Crystal	Space group	System	Functional	Result
cubic AlSb (aluminium antimonide)	F-43m	recoiling Al atom, bonded to 4 Sb, 144-atom cell at 0 K, kicked about 3° off [110], 38° from pointing at a bonded neighbour, on a line that passes 0.2 Å from the Al atom 4.4 Å ahead	r2SCAN molecular dynamics	greatest distance of the primary recoil atom from its original site for an initial kinetic energy of 17.2 eV 6.29 Å; greatest distance of the primary recoil atom from its original site for an initial kinetic energy of 20.6 eV 6.45 Å; greatest distance of the primary recoil atom from its original site for an initial kinetic energy of 22.6 eV 6.85 Å; greatest distance of the primary recoil atom from its original site for an initial kinetic energy of 24.8 eV 9.62 Å
cubic AlAs (aluminium arsenide)	F-43m	recoiling As atom, bonded to 4 Al, 144-atom cell at 0 K, kicked about 3° off [111], 68° from pointing at a bonded neighbour, on a line that passes 2.1 Å from the Al atom 4.2 Å ahead	r2SCAN molecular dynamics	greatest distance of the primary recoil atom from its original site for an initial kinetic energy of 15.7 eV 5.47 Å; greatest distance of the primary recoil atom from its original site for an initial kinetic energy of 17.2 eV 7.43 Å
WSe₂ (tungsten(IV) selenide)	-	recoiling W atom, 2H polytype, bonded to 6 Se, 150-atom cell at 0 K, at r2SCAN+rVV10's lattice, kicked about 3° off the line of one of its bonds, away from that neighbour, 42° from pointing at a bonded neighbour, 47° from the c axis, on a line that passes 1.4 Å from the Se atom 3.9 Å ahead	r2SCAN molecular dynamics	greatest distance of the primary recoil atom from its original site for an initial kinetic energy of 24.8 eV 3.66 Å